trigonal GdYPd6In (No. 156) was studied in HSE06, where its mixing enthalpy with respect to P-3m1 Gd2Pd6In and P-3m1 Y2Pd6In equals 0.369 meV per atom, its Poisson's ratio (Voigt–Reuss–Hill average) equals 0.405, its vL (polycrystal) equals 3.815 km/s, its polycrystalline shear wave velocity equals 1.524 km/s and its θD^el equals 192.7 K.